Q: What does TASK give for an atomically thin sheet of ZnPS₃?
A: The electron affinity is 2.72 eV.

Task: estimate the SevenNet-0 (machine-learned potential) result for the (110) face of cubic Cs₂HgF₆ (space group Fm-3m) (6.4 Å film).
Answer: surface energy 0.08 J/m2